DFT (r2SCAN) gives the (11-20) facet of cobalt metal (Co) (P6/mmm, #191) (film thickness 9.7 Å) a net magnetization of 1.79 μB per atom.